formula & space group & case & method & remark & result \\
\hline
TaMoN₂ & R3̄m, no. 166 & - & rev-vdW-DF2 & - & D(E) averaged from about 0.2 eV below to about 0.2 eV above EF 0.673 states/eV per atom; avg. Fermi velocity vF 5.513 10⁵ m/s \\
In₂GaAlO₆ & R3, no. 146 & (0001) biaxial strain, ε = +2% & RPBE & - & average electron effective mass 0.19 m0 \\
CdZnCl₄ & - & isolated sheet, in-plane εxx = εyy = +1% & HSE06@PBE & - & calculated smallest direct gap 5.350 eV \\
Sn₂Ge₂SSe₃ & Pm, no. 6 & (001) biaxial strain, ε = +3% & optB88-vdW & - & harmonic mean of the directional hole effective masses 0.546 m0 \\
KScTi₂O₆ & P4/mmm, no. 123 & - & r2SCAN meta-GGA & - & mass density 4.069 g/cc; average nearest-neighbour interatomic distance 2.057 Å; lattice parameter a 3.844 Å; unit-cell parameter c 7.617 Å; mean Ti-site bond distance (CN = 6) 1.929 Å \\
B2 CoFe & Pm3̄m, no. 221 & - & r2SCAN meta-GGA & doubtful: it includes the strain energy of another functional's geometry & formation enthalpy -0.22 eV atom⁻¹ \\
SiGe & I4̄m2, no. 119 & with the lattice vectors of SiSn & r2SCAN+rVV10 & - & D(E) averaged from about 0.2 eV below to about 0.2 eV above EF 0.444 states/eV per atom; avg. Fermi velocity vF 11.86 10⁵ m/s \\
BeCd₂ZnSe₄ & Pm, no. 6 & (100) biaxial strain, ε = -0.75% & mBJ & - & calculated Eg 2.14 eV \\
Ge₃SiO₈ & P2/m, no. 10 & - & DFT (PBEsol) & - & calculated Eg 1.83 eV \\
Nb4W3Mo & Pm & -3% biaxial strain in the (001) plane & PET-MAD-S 1.6 (machine-learned potential) & - & volume 16.4 A^3/atom \\
Ga₂Se₂Te & - & isolated sheet & DFT-LDA & - & D(E) averaged from about 0.2 eV below to about 0.2 eV above EF 0.271 states/eV per atom \\
SrPbZr₂S₆ & Pmm2, no. 25 & - & HSE06@PBE & - & calculated smallest direct gap 1.859 eV \\